Calculated properties

Crystal, Symmetry, System, Method, Remark, Result
"MeSH adsorbed on bare NiSi(010), in the setting Pnma, whose b is the shortest axis", -, "coverage 0.89 per nm², reacted: split into CH3S (on Si) and H (on Si), 1 S-H bond opened", rev-vdW-DF2, "not checked against measurements; the thin slab distorts; the surface is metastable, as it has a lower form; other products may be lower", reactive adsorption energy relative to the gas-phase molecule (negative = exothermic) -2.07 eV
reaction tmm* + O* → CH2C(CH)CH2* + OH* on Ru(10-11), -, tmm: trimethylenemethane, RPBE//rev-vdW-DF2, -, barrier height from the separately adsorbed reactants 1.46 eV
beta-silicon nitride, -, "Mn_Si, charge +1, spin 1, about Cs symmetry, nucleus: Si with 4 N at 1.72 to 1.77 Å, 3.11 Å from the atom with the most spin, mean of 2 alike", HSE, the isotropic part lacks core polarization, isotropic hyperfine constant a(²⁹Si) -6.19 MHz; b(²⁹Si) (A∥ = a + 2b) -1.00 MHz
InGaZnO4 in the amorphous phase, -, "O atom (bonded to 2 In, 1 Ga and 1 Zn; 3.86 Å from the defect) at an O vacancy holding two H (charge +2; as one H on metal and a hydroxyl; the missing O was bonded to 1 In, 1 Ga and 1 Zn; nearest metals Ga at 1.8 Å, In at 2.4 Å, Zn at 2.5 Å, Zn at 3.0 Å and Ga at 3.6 Å)", LAK on r2SCAN geometries, such values missed their lab check; a learned potential made the glass, NQCC C_Q for ¹⁷O 2.41 MHz
ZnO (space group P63mc) doped with 2.6×10²¹ cm⁻³ Ti (6.25% of the Zn sublattice), -, "periodic array of neutral dopants, at the undoped r2SCAN lattice, no spin-orbit coupling", HSE06 on r2SCAN geometries, this method missed its lab check, calculated ΔEg on doping (host-like band edges) -0.170 eV
Si27C18O45H54 model of porous organosilicate glass (SiCOH) with two methyls for every three silicon atoms, -, "one H2O molecule, at one cell's lowest site, centred 2.77 Å from the nearest atom of the undisturbed glass, closest contact H to O 2.15 Å, at rest", r2SCAN+rVV10, the glass is a bond-switching model, harmonic vibrational frequency of the guest's 7th highest mode with the glass atoms frozen 110 1/cm; harmonic vibrational frequency of the guest's 8th highest mode with the glass atoms frozen 80 1/cm
Cl-for-Ti substitution at the (113) twin interface in TiSi2 with the C54 structure, -, "one solute atom per 0.72 nm², with a the shortest axis and c the longest", r²SCAN, "not checked against measurements; a lower, rearranged form isn't counted; the fracture surfaces are metastable", "Rice-Wang change in work of separation per solute atom, solute left in its as-cleaved position (negative if embrittling) -2.17 eV; change in ideal work of separation per area, solute remaining where cleavage leaves it -0.49 J/m2; E_seg^FS (substitutional in bulk TiSi2 → as-cleaved surface site, negative = bound) -5.26 eV"
TiN(100) (clean surface), -, "reaction Ru(EtCp)2 → C14H17Ru* + H* (by C-H scission, on the surface's metal atoms; Ru(EtCp)2 = bis(ethylcyclopentadienyl)ruthenium) at a full inhibitor layer of butanal (bound by butanal → C4H7O* + ½ H2; 5.6 per nm²), less one molecule per cell,, 1.78 nm² cell", r2SCAN+rVV10, not checked against measurements, reaction energy from the separated reactants to the adsorbed products 1.59 eV
wurtzite AlN with Ca on 16.7% of the cation sites and V on 8.33% of the cation sites, -, "stress-free, one quasi-random Al36Ca8V4N48 cell, uniform polarization reversal through the layered hexagonal structure", LDA, the same calculation in r2SCAN+rVV10 missed its lab check; real films switch at far lower fields, "forward intrinsic coercive field (maximum-slope estimate from the switching path) 22.2 MV/cm; intrinsic coercive field from the maximum slope of the switching path, backward 21.6 MV/cm"
aqueous ligand exchange [Al(H2O)6]³⁺ + C3H2O4²⁻ → [Al(C3H2O4)(H2O)4]⁺ + 2 H2O, -, "ligand, in any protonation state: malonate", ωB97M-V/SMD//B3LYP-D4 with 12 explicit outer waters, this method missed its lab check; the method's mean absolute error on like measurements is 1.8 log units, log10 of the stability constant at 25 °C 10.9; ΔrG° at 25 °C -61.9 kJ/mol
CH2C* → CH2* + C* on Ir(211), -, -, harmonic transition-state theory on optB88-vdW//rev-vdW-DF2, the same calculation in rev-vdW-DF2 missed its lab check on barriers, log10 of the forward rate constant in s⁻¹ at 200 °C -3.2; log10 of the forward rate constant in s⁻¹ at 300 °C -0.3; log10 of the forward rate constant in s⁻¹ at 400 °C 1.8; base-10 logarithm of the per-site reverse rate constant in s⁻¹ at 300 °C and unit coverages -1.0
"fluorinated (111) surface of cubic bixbyite In2O3, 3.4 F atoms/nm²", -, "ligand transfer F* + AlCl(CH3)2 → CH3* + AlFCl(CH3), which hands CH3 to a top In atom (originally bonded to 3 O and 3 F), 1.78 nm² cell", transition-state theory on rev-vdW-DF2//r2SCAN+rVV10, r2SCAN+rVV10 missed its lab check on barriers; a higher saddle may lie on the way; the barrier may be largely the molecule's release from another site; the products lie above the transition state, "common logarithm of the elementary-step rate constant in s⁻¹ at 150 °C, referenced to the adsorbed state -6.7; common logarithm of the elementary-step rate constant in s⁻¹ at 250 °C, referenced to the adsorbed state -3.1; common logarithm of the elementary-step rate constant in s⁻¹ at 350 °C, referenced to the adsorbed state -0.6"
4H-SiC, P63mc, "Si on C's site next to a vacancy of C, 4H polytype, charge +1, spin 1/2, on the quasi-cubic site of C and the quasi-cubic site of C, about C1 symmetry, nucleus: C with 4 Si at 1.84 to 1.91 Å, 1.84 Å from the atom with the most spin", DD-PBE0 on HSE06 geometries, -, ¹³C Fermi contact term a 14.7 MHz; anisotropic ¹³C HFC A_aniso (A∥ = A_iso + 2A_aniso) 3.46 MHz; local spin population from Voronoi analysis 0.035 electrons
the gas-phase dissociative ionization e⁻ + NFBr2 → NFBr⁺ + Br + 2 e⁻, -, -, ωB97M-V//ωB97X-D3(BJ), not checked against measurements, thermochemical threshold at 0 K 11.45 eV
zinc blende indium arsenide, "F-43m, cubic", "F_As, charge +2, F relaxed off the site, no free-carrier scattering", r2SCAN + T-matrix and Boltzmann transport, "this method missed its lab check on dopants that give free carriers; the defect's scattering is probably a little low; the host's gap nearly or wholly closes in this functional; rough, as a distortion around the defect is nearly unstable", "threshold defect concentration (10% decrease in lattice thermal conductivity κ_lat, 300 K) 1.4e+18 cm⁻³; threshold defect concentration (50% decrease in lattice thermal conductivity κ_lat, 300 K) 2.8e+19 cm⁻³"
clean wurtzite ZnO(10-10) surface, -, "reaction Zn(acac)2* + 2 H* (on O) → Zn vacancy holding 2 H + Zn(acac)2(g) at a top Zn atom (originally bonded to 3 O), 1.34 nm² cell", RPBE//r2SCAN+rVV10, not checked against measurements; a state may be metastable; crowded by its periodic images, etch product desorption energy 0.29 eV
thermal ALD process for MoSi2 with MoF5 as the first precursor and SiH4 as the second reactant on Si-terminated tetragonal MoSi2(112), -, "doses: 10 Pa for 2 s then 100 Pa for 10 s, with 5 s purges", a mean-field microkinetic model on r2SCAN+rVV10//rev-vdW-DF2 (worse than guessing on published processes), "this model missed its lab check; growth from the precursor alone may be false; saturation is unsure, as dense layers rebuild the surface; a dose's limit may be the assumed depth at some temperatures; near this end, the outcome rests on a by-product's vapour pressure, which is very unsure; near this end, growth that counts as self-limited may still rise with the dose", "ALD window lower temperature limit, 50–400 °C scan 300 °C"
"hydroxylated monoclinic ZrO2(001), with 7.5 bridging OH per nm²", -, "etch step *Zr + *OH + HF(g) → *Zr-F + H2O(g) (HF turning OH into H2O), 1.07 nm² cell", r2SCAN+rVV10, -, new zirconium–fluorine bond length in the product 2.20 Å
otherwise H-covered AlN(0001)-2×2 with N adatoms, -, "reaction NH2* + H* → NH3(g) (recombinative desorption) at an adatom and the nearest rest atom (N-H and Al-NH2), 1.00 nm² cell", HSE06-D3(BJ)//r2SCAN+rVV10, "its k-points omit Γ, so the gap may be too wide", calculated E_LUMO − E_HOMO of the thin slab before the step (surface states counted) 4.68 eV; slab HOMO energy vs. vacuum before reaction -6.37 eV; vacuum-aligned lowest empty level of the slab before the surface reaction -1.69 eV; calculated thin-slab band gap including surface states at the transition state 3.54 eV; calculated thin-slab band gap with surface states for the product surface after any gaseous product has desorbed 3.00 eV; vacuum-aligned highest occupied eigenvalue of the slab in the final state without any gas-phase product -5.48 eV
cobalt monosilicide, "P213, cubic", "freestanding 0.62-nm-thick (110)-oriented thin film, 12 atomic layers, both faces Si-terminated and cut 0.58 Å above the next Co/Si layer", RPBE on rescaled r2SCAN geometries, not checked against measurements, excess energy with respect to bulk at 0 K 0.395 eV atom⁻¹; (E − E_bulk)/A at 0 K (A the nominal surface area) 1.80 J/m2
gas-phase dissociation Rh(allyl)(CO)⁻ → Rh(allyl)⁻ + CO, -, -, ωB97M-V//ωB97X-D3(BJ), not checked against measurements, dissociation energy D_0 2.49 eV
amorphous Rh65N35, -, "melt-quenched, atoms at rest", LDA + Kubo-Greenwood on PBEsol geometries, the same calculation in r2SCAN missed its lab check on glasses; some light atoms bonded to each other; partly a metal with trapped N2 molecules; not fully relaxed; a learned potential made the glass, ρ_res 155 μΩ-cm
Si–Sn bond cleavage in SiF3-SnH3 (a cluster model of SiGeSn) by F⁻ in aqueous solution, -, "3 further explicit waters, etchant at 1 mol/L, associative path", ωB97M-V/C-PCM//B3LYP-D4, "this method missed its lab check; the change with temperature is unreliable; rough, as its top isn't a saddle", base-10 logarithm of the per-bond Eyring rate in s⁻¹ at 80 °C and an etchant concentration of 1 mol L⁻¹ 7.1
gas-phase dissociation SnEt2 → SnEt + C2H5, -, -, CCSD(T)//ωB97X-D3(BJ), not checked against measurements, bond cleavage energy at 0 K 2.20 eV
near-interface O vacancy with N incorporated in an amorphous Al2O3/bixbyite In2O3(001) stack, -, 0.0 Å into the bixbyite In2O3 from interface 1, r²SCAN, one site in one model; the same calculation in HSE06 missed its lab check, thermodynamic charge transition level ε(0/-1) above the valence-band maximum of bixbyite In2O3 1.23 eV
"Si(CH3)(OH)2-OSiH3 + H2O reaction (aqueous, NH3-assisted, Si-O cleavage, low-k OSG cluster model)", -, "3 further explicit waters, etchant at 1 mol/L, associative path", ωB97M-V/C-PCM//B3LYP-D4, this method missed its lab check, Δ‡G at 25 °C (greatest increase from the reactants or any preceding local minimum) 73.0 kJ/mol; base-10 logarithm of the per-bond Eyring rate in s⁻¹ at 25 °C and an etchant concentration of 1 mol L⁻¹ 0.0
beta-gallium oxide, -, "H_i-Va_O pair, on the O site with 3 Ga neighbours at a mean 1.91 Å, net spin 1 μB at charge +2 and 0 μB at charge +1, in a metastable form at charge +2", HSE, one charge is never the lowest (negative U); the pair isn't bound at some charges; from an extrapolated curve; such values missed their lab check, "reorganization energy in charge state +2, from the optimized geometry of charge state +1 1.09 eV; Huang-Rhys parameter for charge state +2, from the relaxed geometry of charge state +1 26"
gaseous SiF4, -, name: silicon tetrafluoride, B2GP-PLYP-D3(BJ)//ωB97X-D3(BJ), the ion is at best metastable, adiabatic electron affinity (AEA) -0.42 eV
V_Al at the Al/Cu-terminated C2/m CuAl(20-1) surface, -, "top atoms shifted to the lowest form found in the cut's own cell, cell with β = 125°", r²SCAN, this method missed its lab check on pure metals' adatoms; its lowest form is Cu vacancy plus Cu on Al's site; this form of the face wouldn't be stable in equilibrium, "migration energy along [0-10] 0.75 eV; E_f + Em, diffusion ∥ [0-10], stoichiometric, 300 °C 1.05 eV; ETS − E(lowest metastable state) on the migration path along [0-10] 0.48 eV; migration energy barrier transverse to [0-10] 1.20 eV; effective diffusion barrier across [0-10], formation energy plus migration barrier, stoichiometric crystal at 300 °C 1.50 eV; saddle-point energy for hopping across [0-10], referenced to the unreconstructed defect 0.93 eV"
alpha-quartz silica, -, "Y_Si, in its lowest form at each charge", DD-r2SCAN, not checked against measurements, (0/−) charge transition level above the VBM 3.46 eV; rate of change with pressure of ET − EV for the (0/-1) level 66 meV/GPa; linear pressure coefficient of E_CBM − ε(0/-1) 63 meV/GPa
a-InGaO (In:Ga = 1:2), -, "O atom (bonded to 3 In and 1 Ga; 3.44 Å from the defect) at an O vacancy (charge +2; the missing O was bonded to 2 In and 1 Ga; nearest metals Ga at 2.1 Å, In at 2.4 Å, In at 2.7 Å, Ga at 3.0 Å and Ga at 3.4 Å)", LAK on r2SCAN geometries, such values missed their lab check; a learned potential made the glass, NQCC C_Q for ¹⁷O 1.99 MHz
P in place of an interfacial Al atom in the Al3Sc(111)/Ti(0001) coincidence cell, -, "one solute atom per 0.87 nm², matched at 1:4 surface cells, rotated by 0°, Ti strained by -1.6% and -1.6%", RPBE, "not checked against measurements; an idealized interface, with no sites tried inside the Ti; a lower structure may exist; a lower, rearranged form isn't counted", energy of the solute at its most stable segregation site minus that on a substitutional site in bulk Al3Sc -0.87 eV